| compound | symmetry | case | method | remark | result |
|---|---|---|---|---|---|
| WC-type MoP | - | +2.25% shear strain between [11-20] and [1-100] | mBEEF | - | near-Fermi-level density of states (DOS, window half-width ≈ 0.2 eV) 0.379 states/eV per atom; ⟨v_F⟩ 6.267 10⁵ m/s; direction-averaged ω_p 5.447 eV; direction-averaged resistivity scaling figure of merit (ρ_0λ) 11.50 10⁻¹⁶ Ω m² |
| tetragonal HfZrInAl | No. 99 | - | DFT-PBEsol | without LO-TO splitting | highest phonon wavenumber at q = 0 (without LO–TO splitting) 306 1/cm |
| rhombohedral BaCu₃ | No. 166 | on the lattice of BaPt3 | vdW-DF-cx | - | near-Fermi-level density of states (DOS, window half-width ≈ 0.2 eV) 0.459 states/eV per atom |
| hexagonal ZnAu₂Al | No. 194 | - | r²SCAN+SOC | - | formation enthalpy -0.27 eV/atom |
| trigonal SnPbGe₂Te₆ | No. 149 | -1% biaxial strain in the (0001) plane | r²SCAN+rVV10 | - | out-of-plane strain ε_⊥ for the (0001) orientation 0.359 % |
| orthorhombic HfNb₃Sn₂ | No. 38 | - | MACE-MPA-0 (machine-learned potential) | - | VRH shear modulus G 60.37 GPa; modulus of elasticity (Hill average) 159.3 GPa; maximum phonon frequency at Γ (simulation cell) 169.0 1/cm; mixing enthalpy with respect to I4/mmm Nb₂Sn and I4/mmm Hf₂Sn -10.83 meV atom⁻¹; Poisson's ratio (Voigt–Reuss–Hill average) 0.319; polycrystalline longitudinal sound velocity 4.844 km s⁻¹ |
| orthorhombic Zr₃WSi₂ | No. 42 | - | r²SCAN+SOC | - | formation enthalpy -0.62 eV/atom |
| orthorhombic Sc₂YN₃ | No. 63 | - | DFT (r2SCAN) | - | mean atomic volume 12.5 Å^3/atom |
| orthorhombic Hf₂Mo | No. 63 | +1% uniaxial strain along [010] | DFT (r2SCAN) | - | lowest zone-center optical phonon frequency (negative if imaginary) 73.47 1/cm |
| tetragonal Cs₂BaSrCl₆ | No. 83 | - | hybrid DFT (HSE06) | - | maximum phonon frequency at Γ (simulation cell) 222.1 1/cm |
| tetragonal TaAg₂Cu₃ | No. 99 | at 8 GPa | HSEsol+SOC | - | near-Fermi-level density of states (DOS, window half-width ≈ 0.2 eV) 0.415 states/eV per atom |
| rhombohedral Cd₃ZnS₄ | No. 160 | - | Stillinger-Weber (force field) | - | mean atomic volume 23.4 Å^3/atom |
| orthorhombic Rh₅Zn | No. 65 | - | hybrid DFT (HSE06) | - | mean atomic volume 13.6 Å^3/atom |
| orthorhombic K₂InGaH₄ | No. 38 | - | optB88-vdW | - | formation enthalpy -0.23 eV/atom |
| tetragonal Hg₂GeTe₄ | No. 82 | - | optB88-vdW | - | mean atomic volume 34.6 Å^3/atom |
| PbGeTe4 | I422 | +1% biaxial strain in the (001) plane | DFT-PBEsol | - | lowest zone-center optical phonon frequency (negative if imaginary) -91.71 1/cm |
| monoclinic Lu₂Ge₂O₇ | No. 12 | - | hybrid DFT (HSE06) | - | computed energy band gap 5.75 eV |
| monoclinic BeSiBiSb | No. 9 | - | hybrid DFT (HSE06) | - | harmonic average of the effective mass of holes over crystal directions 0.191 m_0; mixing enthalpy with respect to I-42d BeSiSb₂ and I-42d BeSiBi₂ 0.989 meV atom⁻¹ |
| Hg3HfTi2N6 | C2/m | - | RS-DDH | - | computed energy band gap 0.80 eV |
| rhombohedral Y₅C | No. 166 | - | rVV10 | without LO-TO splitting | highest phonon wavenumber at q = 0 (without LO–TO splitting) 389 1/cm |
| orthorhombic RbCuS | No. 63 | - | MS-PBEl | - | average electron effective mass 0.51 m_0 |
| 1T-SiTe₂ | - | +2% uniaxial strain along [11-20] | r²SCAN+D3(BJ) | - | near-Fermi-level density of states (DOS, window half-width ≈ 0.2 eV) 0.384 states/eV per atom; ⟨v_F⟩ 5.044 10⁵ m/s; strain energy per atom 1.312 meV atom⁻¹; uniaxial stress (+ tensile, − compressive) 0.856 GPa |
| rhombohedral LaNiCu₂ | No. 160 | - | BLYP | - | formation enthalpy -0.32 eV/atom |
| rhombohedral BaB₂PbO₆ | No. 148 | - | DFT-PBEsol | - | lowest zone-center optical phonon frequency (negative if imaginary) 75.95 1/cm |
| orthorhombic WCu₄Al | No. 65 | - | MACE-MPA-0 (machine-learned potential) | - | formation enthalpy 0.11 eV/atom |
| cubic HfZrRe₄ | No. 216 | - | PET-OMat-S (machine-learned potential) | - | mean atomic volume 17.5 Å^3/atom |
| Nb2AuC | P63/mmc | - | PET-OMat-S (machine-learned potential) | - | elastic stiffness coefficient c44 64.01 GPa; Poisson's ratio (Voigt–Reuss–Hill average) 0.331; polycrystalline longitudinal sound velocity 4.963 km s⁻¹; shear sound speed (polycrystalline) 2.496 km s⁻¹; Debye temperature from elastic constants 335.8 K |
| orthorhombic Pb₃CdTe₄ | No. 47 | - | DFT-PBEsol | - | compression modulus 46 GPa |
| FeGaSi | F-43m | on the lattice of FeGaGe | HSEsol | doubtful: the cells may be in different spin or electronic states, so their differences needn't come from the stated change | lowest zone-center optical phonon frequency (negative if imaginary) 227.8 1/cm |
| rhombohedral MgYCu₃Ag | No. 160 | - | DFT (r2SCAN) | without LO-TO splitting | highest phonon wavenumber at q = 0 (without LO–TO splitting) 251 1/cm |
| rhombohedral Ga₅PAs₃Sb | No. 160 | - | hybrid DFT (HSE06) | - | mean atomic volume 23.6 Å^3/atom |
| Ga2S2Se | I41md | - | r²SCAN+D4 | doubtful: it includes the strain energy of another functional's geometry | formation enthalpy -0.81 eV/atom |